* underdense amorphous InGaZnO4 of density 4.75 g/cm³, O atom (bonded to 2 In and 1 Ga; 3.35 Å from the defect) at an O vacancy (charge 0; the missing O was bonded to 3 In; nearest metals In at 1.9 Å, In at 2.1 Å, In at 2.4 Å, Ga at 3.3 Å and Ga at 3.6 Å): r2SCAN meta-GGA (remark: such values missed their lab check; a learned potential made the glass) electric quadrupole coupling constant C_Q of the O-17 nucleus 5.18 MHz, EFG tensor asymmetry 0.36
* LiBaGe2 (Pnma), r2SCAN structure, axes b < a < c: LAK average carrier speed at the Fermi level 6.72 ×10⁵ m/s
* amorphous In-Ga-Zn-O (In:Ga:Zn = 1:3:6), Zn atom (bonded to 4 O; 3.08 Å from the defect) at interstitial H (charge +1; as a hydroxyl; nearest metals Zn at 2.5 Å, Zn at 2.5 Å, In at 2.7 Å, Ga at 2.9 Å and Zn at 3.0 Å): HSE06 on r²SCAN geometries (remark: such values missed their lab check; a learned potential made the glass; the structure isn't a minimum in HSE06) ⁶⁷Zn NMR quadrupolar coupling parameter C_Q 34.4 MHz
* the gas-phase reaction TiI(OMe)3 → TiI(OMe)2 + OMe: PBE0-D3(BJ) Ti-L bond length in the reactant (L = leaving ligand, bound through O) 1.764 Å, total Wiberg-Mayer bond index to the leaving ligand 1.06, relaxed force constant (1/compliance constant) of the scissile bond 386 N/m, atoms-in-molecules (AIM) charge on the leaving ligand in the reactant -0.53 e, electronic dissociation energy to frozen fragments 439 kJ mol⁻¹
* theta-CuAl2 (I4/mcm), vanadium (V, which isn't a vacancy) on Al's site: RPBE (remark: not checked against measurements) Ω_rel -2.6 Å^3, m_loc (solute) 1.9 μB, change in total magnetic moment due to the defect 1.9 μB, strain derivative of the formation energy under tensile biaxial strain in the (001) plane 1 meV/%, dE_f/dε (uniaxial stress ∥ [100], tensile ε > 0) 0 meV/%
* gas-phase dissociative electron attachment e⁻ + W(tBu)Cl5 → W(tBu)Cl4⁻ + Cl: B2GP-PLYP-D3(BJ)//ωB97X-D3(BJ) (remark: not checked against measurements) minimum energy thermochemically required for the reaction at 0 K -0.73 eV
* gaseous TiCl(NMe2)2, name: chlorobis(dimethylamido)titanium: B2GP-PLYP-D3(BJ)//ωB97X-D3(BJ) (remark: not checked against measurements; an electronic state is unsure) EA (vertical) -0.09 eV
* a-In-Ga-O (cation ratio In:Ga = 3:1), O atom (bonded to 2 In and 2 Ga; 3.39 Å from the defect) at an O vacancy holding one H (charge +1; as H on metal; the missing O was bonded to 1 In and 2 Ga; nearest metals Ga at 2.1 Å, In at 2.3 Å, Ga at 2.7 Å, Ga at 3.3 Å and In at 3.5 Å): LAK on r²SCAN geometries (remark: such values missed their lab check; a learned potential made the glass) electric quadrupole coupling constant C_Q of the O-17 nucleus -1.77 MHz
* wurtzite-type GaN with zinc substituted on 25% and silicon on 25% of the cation sites, cell and ions relaxed to zero stress, single Ga24Zn12Si12N48 SQS cell: r2SCAN meta-GGA (remark: not checked against measurements) a-axis lattice constant 3.140 Å, c-axis lattice constant 5.109 Å
* TiAl3 (titanium trialuminide) (No. 139), neutral V_Al defect: r2SCAN meta-GGA (remark: not checked against measurements) formation energy relative to bulk Al 2.54 eV
* Si(100)-(2×1), with one H on each dimer atom, reaction Si-H* + SiMe3Cl → Si-SiMe3* + HCl (ligand exchange on a hydrogen-ended surface), 1.18 nm² cell: ωB97M-V//r²SCAN+rVV10 with a CCSD(T) cluster correction (remark: not checked against measurements) reactant adsorption energy (negative if bound) -0.38 eV, reaction energy from separated reactants to separated products 0.73 eV, reaction energy excluding product desorption (separated reactants to adsorbed products) 0.70 eV, energy cost of desorbing the gaseous product from the surface 0.03 eV
* CH2N* → CH2* + N* on Ru/Si-terminated RuSi(110) with the CsCl structure: rev-vdW-DF2 (remark: this method missed its lab check) reaction barrier measured from the adsorbed reactant 2.12 eV
* wurtzite GaN (P63mc), S on N's site, charge +1: r2SCAN meta-GGA avg. Bader charge (4 Ga sites, 2.3 Å from defect center) 1.56 e, avg. Bader charge (9 N sites, 3.2 Å from defect center) -1.60 e, net Bader charge of one gallium atom located 3.2 Å from the centre of the defect 1.63 e, avg. Bader charge (2 N sites, 3.3 Å from defect center) -1.60 e
* O + Pd system (two neutral atoms in free space), lowest-energy state found, with respect to the isolated atoms: scalar-relativistic PBE0 (remark: not checked against measurements) potential energy of interaction with the atoms 0.5 Å apart 739.5 eV, potential energy of interaction with the atoms 0.6 Å apart 398.3 eV, potential energy of interaction with the atoms 0.7 Å apart 219.2 eV, potential energy of interaction with the atoms 0.8 Å apart 125.1 eV, potential energy of interaction with the atoms 0.9 Å apart 73.26 eV, potential energy of interaction with the atoms 1 Å apart 42.87 eV
* Ru(0001) with one hcp-bound O atom per four top-layer Ru atoms (2×2 periodicity), Cl atom (bonded to Hf, and to 2 Ru of the surface) of intact adsorbed HfCl4, surface coverage 0.99 nm⁻²: r²SCAN on r²SCAN+rVV10 geometries Q_Bader of Cl (ground state) -0.58 e, q_Bader(Cl) with the core hole (hole charge included) -0.02 e, Bader electron gain ΔN of the adsorbate in response to core ionization (overestimates the transferred charge) 0.55
* (101) surface of α-cristobalite SiO2 with a single-silanol density of 4.9 nm⁻², N atom (in C8H20MoN3; bonded to 2 H and Mo; accepting an H bond from O) of the adsorbed product of the step O-Mo(NtBu)2(NMe2)* + NH3 → O-Mo(NtBu)2(NH2)* + HNMe2 (earlier: Mo(NtBu)2(NMe2)2 binds at O-H and loses NMe2 as HNMe2), surface coverage 0.61 nm⁻²: PBEsol ΔSCF on r²SCAN+rVV10 geometries (remark: not checked against measurements; the product may have lower forms) N 1s chemical shift referenced to the nitrogen atom bonded to 3 H in the free NH3 molecule -1.38 eV
* gaseous CuCl2, name: copper dichloride: ωB97X-D3(BJ) charge on the Cu atom from Hirshfeld population analysis (HPA) 0.55 e, Hirshfeld net atomic charge on each chlorine -0.28 e, unpaired spin population on copper from Hirshfeld analysis 0.57, Hirshfeld spin population on each Cl atom 0.22
* amorphous In-Ga-Zn oxide (In:Ga:Zn = 5:1:6), O atom (of those within 4 Å) whose 1s level changes most at an O vacancy holding one H (charge -1; with two electrons trapped on metals): HSE06 ΔSCF on r²SCAN geometries (remark: not checked against measurements; a learned potential made the glass; without the cell's charged background, about 0.2 eV higher per unit of positive charge; most sites may ionize in a larger cell; some sites aren't minima in HSE06; some sites include a lasting rearrangement of the glass; most sites are probably less stable than at charge +1) mean O 1s binding energy of 12 sites minus that of all O atoms in the defect-free film -0.32 eV, O 1s core-level binding energy shift relative to the O average in the defect-free film (minimum over 12 sites) -1.51 eV, ΔBE(O 1s) relative to the O mean in the defect-free film (max of 12 sites) 0.53 eV
* AlF3 bulk phase (R-3c), etch reaction AlF3(s) + 3 CH4(g) → Al(CH3)3(g) + 3 HF(g): ωB97M-V//r²SCAN+rVV10 (remark: only r2SCAN+rVV10 has a lab check's verdict) overall reaction energy, normalized per atom removed 9.04 eV
* gaseous Si(NMe2)3(OMe), name: tris(dimethylamino)(methoxy)silane: ωB97M-V//ωB97X-D3(BJ) (remark: not checked against measurements) IE_v 7.93 eV, IE_ad 7.31 eV
* hydrogenated amorphous silicon carbon nitride (SiCN:H) with 39 at.% H (model composition Si36N22C28H54), reaction Si-N + H2S → Si-SH + H-N of one molecule with one Si-N bond, attack on one representative Si center with 1 H, 1 N and 2 C neighbors, breaking its 1.81 Å bond to the N that bridges 3 Si at 109° and 123° to that bond: r²SCAN+rVV10 (remark: barely checked against measurements; the glass is a bond-switching model; probably about 0.2 eV too low, to judge by coupled cluster on molecules) activation barrier ΔE‡ referenced to the molecule's most stable precursor state at the bond 1.15 eV
* the gas-phase dissociative ionization e⁻ + AlMe(OH)2 → AlMe(OH)⁺ + OH + 2 e⁻: PBE0-D3(BJ)//ωB97X-D3(BJ) (remark: not checked against measurements) minimum energy thermochemically required for the reaction at 0 K 11.97 eV
* amorphous In-Ga-Zn-O (In:Ga:Zn = 3:1:1), O atom (neighbours Zn at 2.01 Å (which has 4 O), In at 2.15 Å (5 O), Zn at 2.22 Å (4 O), In at 2.22 Å (4 O); 3.47 Å from the defect) at an O vacancy (charge +1; the missing O was bonded to 4 In; nearest metals In at 2.1 Å, In at 2.2 Å, In at 2.5 Å, In at 2.6 Å and In at 3.6 Å): LAK on r²SCAN geometries (remark: a learned potential made the glass; the structure isn't a minimum in HSE06; this form is never the stable one in HSE06) site-projected s spin magnetisation (PAW sphere) 0.009 electrons, p-projected spin density integrated over the atomic PAW sphere 0.095 electrons
* Ar + Bi system (two neutral atoms in free space), lowest electronic state found, head-on collision, vs. center-of-mass energy: scalar-relativistic r²SCAN (remark: not checked against measurements) minimum approach distance at an energy of 300 eV 0.892 Å, minimum approach distance at an energy of 1000 eV 0.638 Å, minimum approach distance at an energy of 3000 eV 0.4446 Å